With r2SCAN with HSE06 band edges, we obtain for antisite N on the Ga sublattice in Ga27As26N (P1, triclinic) (1a (0.26, 0.52, 0.93)) (remark: further charges may be stable) an unpaired electron count at charge +1 of 1, an unpaired electron count at charge 0 of 0.00, an unpaired electron count at charge -1 of 1 and an unpaired electron count at charge -2 of 0.00. With r2SCAN with HSE06 band edges, we obtain for a vacant Hf site in Hf3ZrO8 (P1, triclinic) (1a (0, 0.5, 0.44)) an unpaired electron count at charge +2 of 0.00, an unpaired electron count at charge +1 of 1, an unpaired electron count at charge 0 of 0.00, an unpaired electron count at charge -1 of 1, an unpaired electron count at charge -2 of 0.00 and an unpaired electron count at charge -4 of 0.00. With r2SCAN with HSE06 band edges, we obtain for antisite Si on the O sublattice in Ca3SiO (Imma, orthorhombic) (remark: further charges may be stable) an unpaired electron count at charge +1 of 1, an unpaired electron count at charge -1 of 1 and an unpaired electron count at charge -2 of 0.00. Calculations on a vacant Se site in AgGaSeS (I212121, orthorhombic) with r2SCAN with HSE06 band edges yield an unpaired electron count at charge +2 of 0.00, an unpaired electron count at charge 0 of 0.00, an unpaired electron count at charge -1 of 1 and an unpaired electron count at charge -2 of 0.00. Calculations on a vacant Ca site in olivine-type Ca2SiSe4 (4c site (0.23, 0.25, 0.48)) with r2SCAN+rVV10 with HSE06 band edges yield an unpaired electron count at charge +2 of 0.00, an unpaired electron count at charge -1 of 1 and an unpaired electron count at charge -2 of 0.00. With r2SCAN+rVV10 with HSE06 band edges, we obtain for a vacant Cd site in Mg3CdTe4 (P-43m, cubic) an unpaired electron count at charge -1 of 1 and an unpaired electron count at charge -2 of 0.00. Calculations on antisite Ge on the Cu sublattice in CuGePS (R3m, rhombohedral) with r2SCAN with HSE06 band edges (remark: further charges may be stable) yield an unpaired electron count at charge +3 of 0.00, an unpaired electron count at charge +2 of 1 and an unpaired electron count at charge +1 of 0.00. With r2SCAN with HSE06 band edges, we obtain for a vacant O site in Sr6ScAl(BO3)6 (R-3, rhombohedral) (Wyckoff position 18f (0.01, 0.26, 0.19)) an unpaired electron count at charge +2 of 0.00, an unpaired electron count at charge 0 of 0.00, an unpaired electron count at charge -1 of 1 and an unpaired electron count at charge -2 of 0.00. With r2SCAN with HSE06 band edges, we obtain for Ge on Y's site in Y3CuGeSe7 (P63) (remark: further charges may be stable) an unpaired electron count at charge 0 of 1 and an unpaired electron count at charge -1 of 0.00. Calculations on a Cr-for-Zr substitution in ZrO2 (Pca21, orthorhombic) with r2SCAN with HSE06 band edges yield an unpaired electron count at charge +2 of 0.00, an unpaired electron count at charge +1 of 1, an unpaired electron count at charge 0 of 2, an unpaired electron count at charge -1 of 3 and an unpaired electron count at charge -2 of 4. Calculations on Cd vacancy in CsErCdTe3 (Cmcm) with r2SCAN+rVV10 with HSE06 band edges yield an unpaired electron count at charge 0 of 0.00, an unpaired electron count at charge -1 of 1 and an unpaired electron count at charge -2 of 0.00. With r2SCAN with HSE06 band edges, we obtain for a S-for-O substitution in Si5O(PO4)6 (R-3, rhombohedral) (Wyckoff position 18f (0.02, 0.82, 0.41)) (remark: further charges may be stable) an unpaired electron count at charge +1 of 1 and an unpaired electron count at charge 0 of 0.00. Calculations on a vanadium-for-Zn substitution in Zn3BeSe4 (I-42m, tetragonal) (Wyckoff 4d, x = 0, y = 0.5, z = 0.25) with r2SCAN with HSE06 band edges yield an unpaired electron count at charge +1 of 2 and an unpaired electron count at charge 0 of 3. Calculations on a P-for-Se substitution in GeAsSe (C2/m, monoclinic) with r2SCAN+rVV10 with HSE06 band edges yield an unpaired electron count at charge 0 of 1 and an unpaired electron count at charge -1 of 0.00. Calculations on a N-for-Se substitution in GaSe2 (P1, triclinic) (1a (0.5, 0.89, 0.24)) with r2SCAN+rVV10 with HSE06 band edges (remark: further charges may be stable) yield an unpaired electron count at charge 0 of 1 and an unpaired electron count at charge -1 of 0.00. Calculations on Si vacancy in ScSiTe3 (P-31m) with r2SCAN+rVV10 with HSE06 band edges (remark: further charges may be stable) yield an unpaired electron count at charge +2 of 0.00, an unpaired electron count at charge +1 of 1, an unpaired electron count at charge 0 of 0.00 and an unpaired electron count at charge -2 of 0.00.